First-principles data

monoclinic KAuBr₄ (space group P2₁/c, #14) was studied in DFT-HSE06, where its calculated smallest valence-to-conduction band separation at the same k-point equals 2.45 eV. monoclinic Ba₂NdBiO₆ (space group C2/m, #12) was studied in r2SCANh (remark: 4f levels left out), where its calculated smallest valence-to-conduction band separation at the same k-point equals 3.60 eV. rhombohedral TlLuO₂ (space group R3̄m, #166) was studied in DFT-HSE06, where its calculated smallest valence-to-conduction band separation at the same k-point equals 2.18 eV. Within r2SCAN0, cubic Cs(PF₆)He₂ (space group Fm3̄m, #225) is found to have a calculated smallest valence-to-conduction band separation at the same k-point of 11.53 eV, a crystallographic density Dx of 2.44 g/cm³ and an energy above the lowest-energy combination of other phases of 26 meV per atom. monoclinic Nb₃TeSe₂Cl₃ (space group Cm, #8) was studied in DFT-HSE06, where its calculated smallest valence-to-conduction band separation at the same k-point equals 2.03 eV. Hf2SnO6 (space group Pbcn) was studied in r2SCANh, where its calculated smallest valence-to-conduction band separation at the same k-point equals 5.55 eV. orthorhombic IrVO₄ (space group P2₁2₁2, #18) was studied in DFT-HSE06, where its calculated smallest valence-to-conduction band separation at the same k-point equals 1.21 eV. MgTa2S4 (space group Pnnm) was studied in DFT-HSE06, where its calculated smallest valence-to-conduction band separation at the same k-point equals 0.85 eV.